Calculated properties

Rh5 S8 Tl1 (#12), temperature: 600, bands: hse06, carriers: holes, doping: 19 | phonons at Γ and the response to a field (r²SCAN) | polar phonon's effective energy 6 meV
TlCu3S2 (C2/m) | phonons at Γ and the response to a field (r²SCAN) | polar phonon's effective energy 11 meV
Cu1 Pb1 S3 Sc1 (#63), temperature: 900, bands: hse06, carriers: electrons, doping: 19 | phonons at Γ and the response to a field (r²SCAN) | polar phonon's effective energy 21 meV
wurtzite BAs, temperature: 300, carriers: holes, doping: 19 | r2SCAN | polar phonon's effective energy 86 meV | longitudinal modulus, as AMSET was given it 326 GPa
Ba2 Sb4 Si1 (#122), temperature: 300, carriers: electrons, doping: 19 | r2SCAN | polar phonon's effective energy 11 meV | longitudinal modulus, as AMSET was given it 56 GPa
Na6LaSb3 (Immm) | phonons at Γ and the response to a field (r²SCAN) | polar phonon's effective energy 13 meV
chalcopyrite BeSnP2, temperature: 300, carriers: electrons, doping: 19 | r2SCAN | polar phonon's effective energy 39 meV | longitudinal modulus, as AMSET was given it 153 GPa
karrooite (MgTi2O5), temperature: 300, carriers: holes, doping: 19 | r2SCAN | polar phonon's effective energy 83 meV | longitudinal modulus, as AMSET was given it 284 GPa
LiAl3SiAs2 (P3m1), temperature: 300, carriers: holes, doping: 19 | r2SCAN | polar phonon's effective energy 45 meV | longitudinal modulus, as AMSET was given it 137 GPa
P1 Si1 (#87), temperature: 300, carriers: holes, doping: 19 | r2SCAN | polar phonon's effective energy 48 meV | longitudinal modulus, as AMSET was given it 89 GPa
Al3 Ge1 Li1 Sb2 (#44), temperature: 300, carriers: holes, doping: 19 | r2SCAN | polar phonon's effective energy 36 meV | longitudinal modulus, as AMSET was given it 108 GPa